Relaxed structures from a DFT study of gaseous Ru(vtms)(CO)4; name: tetracarbonyl(vinyltrimethylsilane)ruthenium

They can include metastable forms and fragments. An ion may have rearranged or come apart. Learned potentials proposed many of the starting structures.

The neutral form of Ru(vtms)(CO)4 (9 C, 12 H, 4 O, 1 Ru and 1 Si atoms, singlet), relaxed in ωB97X-D3(BJ):
27
pbc="F F F"
Ru 1.448 -1.132 -1.05
C 1.16 -1.114 1.125
C 0.793 0.172 0.614
Si -0.945 0.86 0.625
C -1.521 1.405 -1.072
C -0.923 2.369 1.741
C -2.147 -0.384 1.348
H 0.377 -1.809 1.445
H 2.095 -1.24 1.68
H 1.541 0.965 0.755
H -1.679 0.557 -1.756
H -0.783 2.078 -1.537
H -2.474 1.953 -0.994
H -1.925 2.819 1.823
H -0.585 2.105 2.756
H -0.24 3.14 1.35
H -3.153 0.066 1.391
H -2.231 -1.315 0.769
H -1.858 -0.649 2.378
C -0.32 -1.913 -1.246
O -1.334 -2.41 -1.386
C 3.208 -0.366 -0.725
O 4.225 0.091 -0.502
C 2.238 -2.843 -1.489
O 2.72 -3.846 -1.744
C 1.224 -0.086 -2.673
O 1.09 0.528 -3.626

The cation of Ru(vtms)(CO)4 (9 C, 12 H, 4 O, 1 Ru and 1 Si atoms, charge +1, doublet), relaxed in ωB97X-D3(BJ):
27
pbc="F F F"
Ru -1.016 -1.238 1.109
C -1.783 0.961 0.305
C -0.944 0.45 -0.658
Si 0.916 0.794 -0.916
C 0.974 1.881 -2.425
C 1.638 1.65 0.576
C 1.748 -0.848 -1.229
H -2.873 0.911 0.204
H -1.407 1.641 1.077
H -1.448 -0.013 -1.519
H 2.021 2.096 -2.692
H 0.467 2.843 -2.249
H 0.501 1.397 -3.294
H 1.9 0.955 1.387
H 0.985 2.44 0.978
H 2.576 2.141 0.269
H 1.756 -1.491 -0.333
H 2.798 -0.686 -1.521
H 1.262 -1.4 -2.049
C -2.777 -1.441 1.973
O -3.776 -1.592 2.48
C -0.312 -0.135 2.603
O 0.043 0.477 3.482
C -1.523 -2.319 -0.466
O -1.816 -2.946 -1.358
C -0.183 -2.805 1.891
O 0.272 -3.722 2.372

The anion of Ru(vtms)(CO)4 (9 C, 12 H, 4 O, 1 Ru and 1 Si atoms, charge -1, doublet), relaxed in ωB97X-D3(BJ):
27
pbc="F F F"
Ru 1.352 -1.159 -0.975
C 1.176 -1.053 1.193
C 0.784 0.216 0.64
Si -0.94 0.859 0.64
C -1.533 1.454 -1.043
C -1.036 2.363 1.787
C -2.176 -0.394 1.311
H 0.412 -1.719 1.61
H 2.149 -1.135 1.691
H 1.55 1.002 0.684
H -1.672 0.611 -1.736
H -0.785 2.128 -1.493
H -2.488 2.001 -0.96
H -2.056 2.78 1.832
H -0.729 2.09 2.811
H -0.358 3.16 1.438
H -3.187 0.047 1.324
H -2.217 -1.314 0.71
H -1.915 -0.674 2.345
C -0.359 -1.944 -1.219
O -1.345 -2.49 -1.478
C 3.34 -0.339 -0.661
O 4.325 -0.326 -1.309
C 2.274 -2.777 -1.37
O 2.841 -3.749 -1.629
C 1.309 -0.127 -2.584
O 1.284 0.487 -3.56
